Simulation summary

r2SCAN gives AlGa3IrSr (Pmma) a zz component of the Ir electric-field-gradient tensor in its principal axis system of 4.18 ×10²¹ V/m² and an asymmetry parameter of the electric field gradient at Ir of 0.27.

r2SCAN predicts that PdIrSb (P21/m) has a zz component of the Ir electric-field-gradient tensor in its principal axis system of 7.18 ×10²¹ V/m², an asymmetry parameter of the electric field gradient at Ir of 0.16, an unsigned quadrupole coupling constant (QCC) of Ir of 142 MHz and a highest-frequency Ir NQR line of 71.2 MHz.

r2SCAN gives BaSr2Zn2 (C2/m) a zz component of the Ba electric-field-gradient tensor in its principal axis system of -10.0 ×10²¹ V/m², an asymmetry parameter of the electric field gradient at Ba of 0.11, an unsigned quadrupole coupling constant (QCC) of Ba of 57.2 MHz, a highest-frequency Ba NQR line of 28.6 MHz, a zz component of the Sr electric-field-gradient tensor in its principal axis system of -2.91 ×10²¹ V/m² and an asymmetry parameter of the electric field gradient at Sr of 0.94.

r2SCAN gives HgCsF4 (C2/c) a zz component of the Hg electric-field-gradient tensor in its principal axis system of 15.5 ×10²¹ V/m² and an asymmetry parameter of the electric field gradient at Hg of 0.74.

r2SCAN gives Al4AgPtY2 (Amm2) a zz component of the Pt electric-field-gradient tensor in its principal axis system of 13.3 ×10²¹ V/m², an asymmetry parameter of the electric field gradient at Pt of 0.03 and an asymmetry parameter of the electric field gradient at Ag of 0.40.

r2SCAN gives InPt2RhBa8 (P2/m) a zz component of the Pt electric-field-gradient tensor in its principal axis system of -7.05 ×10²¹ V/m² and an asymmetry parameter of the electric field gradient at Pt of 0.40.

r2SCAN gives Sc3AuN (Imma) a zz component of the Au electric-field-gradient tensor in its principal axis system of -11.6 ×10²¹ V/m², an asymmetry parameter of the electric field gradient at Au of 0.06, an unsigned quadrupole coupling constant (QCC) of Au of 154 MHz and a highest-frequency Au NQR line of 76.8 MHz.

r2SCAN+rVV10 gives V2PtTe6 (C2/m) a zz component of the Pt electric-field-gradient tensor in its principal axis system of -9.59 ×10²¹ V/m² and an asymmetry parameter of the electric field gradient at Pt of 0.97.